{"formula": "Cu3Al", "sg": "Immm, orthorhombic", "xc": "r²SCAN", "C_abs/V of a small sphere in water (400–700 nm) [μm²/μm³]": 23, "C_abs/V of a small sphere in water (700–1350 nm) [μm²/μm³]": 1.2}
{"formula": "La2Rh3PdGa4", "sg": "P-4m2, tetragonal", "xc": "r²SCAN", "C_abs/V of a small sphere in water (400–700 nm) [μm²/μm³]": 19, "C_abs/V of a small sphere in water (700–1350 nm) [μm²/μm³]": 6.0}
{"formula": "Ra4PoI5", "sg": "Immm, orthorhombic", "xc": "r2SCAN+rVV10", "C_abs/V of a small sphere in water (400–700 nm) [μm²/μm³]": 1.3, "C_abs/V of a small sphere in water (700–1350 nm) [μm²/μm³]": 8.0}
{"formula": "Ni3S2", "sg": "R32", "xc": "r²SCAN", "C_abs/V of a small sphere in water (400–700 nm) [μm²/μm³]": 26, "C_abs/V of a small sphere in water (700–1350 nm) [μm²/μm³]": 4.5}
{"formula": "V5W5Cr2", "sg": "C2/m, monoclinic", "xc": "r²SCAN", "C_abs/V of a small sphere in water (400–700 nm) [μm²/μm³]": 11, "C_abs/V of a small sphere in water (700–1350 nm) [μm²/μm³]": 4.2}
{"formula": "TiCrMn", "sg": "Imma, orthorhombic", "xc": "r²SCAN", "C_abs/V of a small sphere in water (400–700 nm) [μm²/μm³]": 9.5, "C_abs/V of a small sphere in water (700–1350 nm) [μm²/μm³]": 2.9}
{"formula": "Mg6Ni2Rh", "sg": "Immm", "xc": "r²SCAN", "C_abs/V of a small sphere in water (400–700 nm) [μm²/μm³]": 18, "C_abs/V of a small sphere in water (700–1350 nm) [μm²/μm³]": 4.9}
{"formula": "La3Pt2Si3", "sg": "Cmcm, orthorhombic", "xc": "r²SCAN", "C_abs/V of a small sphere in water (400–700 nm) [μm²/μm³]": 16, "C_abs/V of a small sphere in water (700–1350 nm) [μm²/μm³]": 6.7}
{"formula": "Sc2MgTiC", "sg": "P4/mmm, tetragonal", "xc": "r²SCAN", "C_abs/V of a small sphere in water (400–700 nm) [μm²/μm³]": 16, "C_abs/V of a small sphere in water (700–1350 nm) [μm²/μm³]": 6.2}
{"formula": "LaScAs", "sg": "P4/nmm", "xc": "r2SCAN+rVV10", "C_abs/V of a small sphere in water (400–700 nm) [μm²/μm³]": 15, "C_abs/V of a small sphere in water (700–1350 nm) [μm²/μm³]": 7.7}
{"formula": "Mg3Rh2AuIn3", "sg": "P-62m, hexagonal", "xc": "r²SCAN", "C_abs/V of a small sphere in water (400–700 nm) [μm²/μm³]": 17, "C_abs/V of a small sphere in water (700–1350 nm) [μm²/μm³]": 5.5}
{"formula": "DyCo2Si2", "sg": "I4/mmm, tetragonal", "xc": "r²SCAN", "C_abs/V of a small sphere in water (400–700 nm) [μm²/μm³]": 18, "C_abs/V of a small sphere in water (700–1350 nm) [μm²/μm³]": 7.0}